Crystal & Symmetry & Case & Theory & Remark & Result \\
\hline
hydrogen-free silicon oxycarbide glass with 9 atomic percent carbon (simulated as Si$_{42}$C$_{10}$O$_{64}$) & - & one HF molecule, lowest-energy solute site in one amorphous cell, centred 2.51 Å from the nearest atom of the solute-free host, minimum solute–host separation r(H–O) = 1.59 Å & rev-vdW-DF2 on r²SCAN+rVV10 geometries & not checked against measurements; the glass is a bond-switching model; for the intact gas, which may also react with the glass & solution energy (from the free gas, negative if bound) -0.53 eV \\
TiAlN2 & I41/amd & interstitial Co, an ordered alloy & r2SCAN & not checked against measurements & solution energy (against bulk Co) 6.43 eV \\
added Cu atom in a-Al$_{2}$SiO$_{5}$ & - & q = -1 e, Fermi level in mid-gap, arithmetic mean over the global-minimum sites of the cells & r2SCAN & not checked against measurements; a learned potential made the glass & solution energy (against bulk Cu) 3.32 eV; solution energy (against a free Cu atom) -0.58 eV \\
tantalum nitride Ta$_{2}$N & P-31m & point defect W$_\text{Ta}$ & r2SCAN & not checked against measurements & solution energy (against bulk W and bulk Ta) 1.42 eV \\
interstitial Cu in a-SiOₓ with stoichiometry parameter x = 1.5 & - & charge state 0, ground-state site in each structural model, averaged over models & r2SCAN & not checked against measurements; the glass is a bond-switching model; the glass settled further in some cells & solution energy (against bulk Cu) 2.39 eV; solution energy (against a free Cu atom) -1.51 eV \\
added Ga atom in a-SiN:H (H content 20 at.%) & - & q = +2 e, Fermi level in mid-gap, arithmetic mean over the global-minimum sites of the cells & DD-PBE0 on r²SCAN geometries & not checked against measurements; the glass is a bond-switching model; charge or spin leaves the guest in some cells; the guest binds to a flaw of the glass in some cells & solution energy (against a free Ga atom) 0.28 eV \\
a-SiBCN containing 8 at.% H (Si$_{28}$B$_{24}$N$_{54}$C$_{8}$H$_{10}$ cell) & - & one Ne atom, lowest-energy solute site in one amorphous cell, centred 3.16 Å from the nearest atom of the solute-free host, minimum solute–host separation r(Ne–H) = 3.17 Å & r²SCAN on r²SCAN+rVV10 geometries & not checked against measurements; the glass is a bond-switching model & solution energy (from the free gas, negative if bound) -0.07 eV \\
tantalum carbide TaC & Fm-3m & point defect Ru$_\text{Ta}$ & optB86b-vdW on r²SCAN geometries & not checked against measurements & solution energy (against bulk Ru and bulk Ta) 3.21 eV \\
excess Mo atom dissolved in porous OSG (SiCOH) at two methyl groups per three Si & - & charge state 0, ground-state site in each structural model, averaged over models & HSE06 on r²SCAN geometries & not checked against measurements; the glass is a bond-switching model & solution energy (against a free Mo atom) -0.64 eV \\
amorphous silicon nitride with 20 at.% incorporated H (SiN:H, simulated as Si$_{44}$N$_{62}$H$_{26}$) & - & one CO molecule, lowest-energy solute site in one amorphous cell, centred 2.11 Å from the nearest atom of the solute-free host, minimum solute–host separation r(C–H) = 2.05 Å & r²SCAN+rVV10 & not checked against measurements; the glass is a bond-switching model; for the intact gas, which may also react with the glass & solution energy (from the free gas, negative if bound) 0.31 eV; zero-point correction to the solution energy 0.05 eV \\
borophosphosilicate glass with three B and two P to 14 Si (modelled as Si28B6P4O75) & - & one CH4 molecule, at one cell's lowest site, centred 3.03 Å from the nearest atom of the undisturbed glass, closest contact H to O 2.47 Å & r²SCAN on r²SCAN+rVV10 geometries & not checked against measurements; the glass is a bond-switching model & solution energy (from the free gas, negative if bound) -0.05 eV \\
RuAl & Pm-3m & interstitial P, most stable site, P next to 2 Al and 4 Ru, P taken from P2 gas & r²SCAN+rVV10 on rescaled r²SCAN geometries & not checked against measurements & solution energy (without zero-point energy) 1.73 eV; solution energy (with zero-point energy from r2SCAN) 1.79 eV \\
interstitial Ga in phosphosilicate glass, one P to every eight Si & - & q = +3 e, Fermi level in mid-gap, arithmetic mean over the global-minimum sites of the cells & r2SCAN & not checked against measurements; the glass is a bond-switching model & solution energy (against bulk Ga) 5.25 eV; solution energy (against a free Ga atom) 2.41 eV \\
organosilicate glass (SiCOH) with two methyl groups to three Si (modelled as Si27C18O45H54) & - & one CO molecule, at one cell's lowest site, centred 2.84 Å from the nearest atom of the undisturbed glass, closest contact O to H 2.72 Å & rev-vdW-DF2 on r²SCAN+rVV10 geometries & not checked against measurements; the glass is a bond-switching model & solution energy (from the free gas, negative if bound) -0.25 eV \\
added Ca atom in a-AlN & - & q = +2 e, Fermi level in mid-gap, arithmetic mean over the global-minimum sites of the cells & PBEsol on r²SCAN geometries & not checked against measurements; a learned potential made the glass & solution energy (against bulk Ca) -0.65 eV; solution energy (against a free Ca atom) -2.76 eV \\
amorphous-phase Al$_{3}$O$_{3}$N & - & one Ar atom, lowest-energy solute site in one amorphous cell, centred 2.14 Å from the nearest atom of the solute-free host, minimum solute–host separation r(Ar–Al) = 2.49 Å & r²SCAN+rVV10 & not checked against measurements; a learned potential made the glass; bonds of the glass change & solution energy (from the free gas, negative if bound) 2.26 eV; zero-point correction to the solution energy 0.04 eV \\
amorphous SiOCN with 11% H (modelled as Si40O40N18C10H14) & - & one CH4 molecule, at one cell's lowest site, centred 2.94 Å from the nearest atom of the undisturbed glass, closest contact H to H 2.45 Å & r²SCAN+rVV10 & not checked against measurements; the glass is a bond-switching model & solution energy (from the free gas, negative if bound) -0.35 eV; zero-point correction to the solution energy 0.03 eV \\
added La atom in a-WN & - & inserted into the largest voids, then relaxed, average over sites & PBEsol on r²SCAN geometries & not checked against measurements; a learned potential made the glass & solution energy (against bulk La) -1.81 eV \\
CuAl2 & I4/mcm & I trapped at a vacancy of Al, I next to 4 Cu and 11 Al, including the vacancy's formation, I taken from I2 gas, removed Al referred to the pure element & PBEsol on rescaled r²SCAN geometries & not checked against measurements & solution energy (without zero-point energy) 2.02 eV; solution energy (with zero-point energy from r2SCAN) 2.04 eV \\
an extra Ca atom in amorphous SiOₓ with x = 1.5 & - & charge 0, mean over cells' lowest sites & r²SCAN+rVV10 on r²SCAN geometries & not checked against measurements; the glass is a bond-switching model; charge or spin leaves the guest in some cells; the glass settled further in some cells & solution energy (against bulk Ca) -0.42 eV; solution energy (against a free Ca atom) -2.66 eV \\
added Ti atom in a-Ti$_{42}$Si$_{8}$N$_{50}$ & - & inserted into the largest voids, then relaxed, average over sites & RPBE on r²SCAN geometries & not checked against measurements; a learned potential made the glass & solution energy (against bulk Ti) -1.26 eV \\
hydrogenated amorphous silicon carbonitride (a-SiCN:H, 39 at.% H, Si$_{36}$N$_{22}$C$_{28}$H$_{54}$ cell) & - & one N2 molecule, lowest-energy solute site in one amorphous cell, centred 2.75 Å from the nearest atom of the solute-free host, minimum solute–host separation r(N–H) = 2.65 Å & rev-vdW-DF2 on r²SCAN+rVV10 geometries & not checked against measurements; the glass is a bond-switching model & solution energy (from the free gas, negative if bound) -0.24 eV \\
glassy phosphosilicate network of composition Si$_{32}$P$_{4}$O$_{74}$ with 0.125 P atoms per Si & - & one HCl molecule, lowest-energy solute site in one amorphous cell, centred 3.22 Å from the nearest atom of the solute-free host, minimum solute–host separation r(H–O) = 1.96 Å & r²SCAN on r²SCAN+rVV10 geometries & not checked against measurements; the glass is a bond-switching model; for the intact gas, which may also react with the glass & solution energy (from the free gas, negative if bound) -0.20 eV \\
tantalum nitride Ta$_{4}$N$_{5}$ & I4/m & point defect Co$_\text{N}$, most favorable crystallographically distinct site, rich conditions limited only by the pure elements or spontaneous vacancies, no other intermetallics or compounds included & r2SCAN & not checked against measurements & solution energy (Ta-rich, Co from bulk Co) 1.34 eV; solution energy (N-rich, Co from bulk Co) 2.91 eV \\
amorphous SiO2 with one OH group to six Si (modelled as Si36O75H6) & - & one Ne atom, at one cell's lowest site, centred 2.92 Å from the nearest atom of the undisturbed glass, closest contact Ne to O 2.94 Å & r²SCAN on r²SCAN+rVV10 geometries & not checked against measurements; the glass is a bond-switching model & solution energy (from the free gas, negative if bound) -0.07 eV \\
added Rh atom in a-Al$_{2}$O$_{3}$ & - & q = -1 e, Fermi level in mid-gap, arithmetic mean over the global-minimum sites of the cells & DD-PBE0 on r²SCAN geometries & not checked against measurements; a learned potential made the glass & solution energy (against a free Rh atom) 0.07 eV \\
OSG (SiCOH) with one methyl group per three Si atoms (modeled as Si$_{30}$C$_{10}$O$_{55}$H$_{30}$) & - & one H2 molecule, deepest energy well in a single cell, centered 2.77 Å from the closest atom of the undisturbed matrix, with a closest H–H contact of 2.82 Å & r²SCAN+rVV10 & not checked against measurements; the glass is a bond-switching model & solution energy (from the free gas, negative if bound) -0.11 eV; zero-point correction to the solution energy 0.05 eV \\
added Zn atom in a-SiCN:H (H content 39 at.%) & - & charge state 0, ground-state site in each structural model, averaged over models & PBEsol on r²SCAN geometries & not checked against measurements; the glass is a bond-switching model & solution energy (against bulk Zn) 0.88 eV; solution energy (against a free Zn atom) -0.70 eV \\
added Al atom in a-Ta$_{50}$C$_{25}$N$_{25}$ & - & inserted into the largest voids, then relaxed, average over sites & RPBE on r²SCAN geometries & not checked against measurements; a learned potential made the glass; the glass settled further at some sites & solution energy (against bulk Al) 0.27 eV \\
intermetallic Ni$_{2}$Al$_{3}$ & P-3m1 & point defect O$_\text{i}$, most stable site, O next to 4 Al, host Ni displaced off the lattice sites, O taken from H2O with release of H2 & PBEsol on rescaled r²SCAN geometries & not checked against measurements & solution energy (without zero-point energy) 0.12 eV; solution energy (with zero-point energy from r2SCAN) -0.11 eV \\
added Ba atom in a-InGaZnO$_{4}$ & - & q = +2 e, Fermi level in mid-gap, arithmetic mean over the global-minimum sites of the cells & DD-PBE0 on r²SCAN geometries & not checked against measurements; a learned potential made the glass & solution energy (against a free Ba atom) -7.66 eV \\
an extra Ru atom in amorphous TaB2 & - & relaxed from the largest voids, mean over sites & PBEsol on r²SCAN geometries & not checked against measurements; a learned potential made the glass & solution energy (against bulk Ru) -0.03 eV \\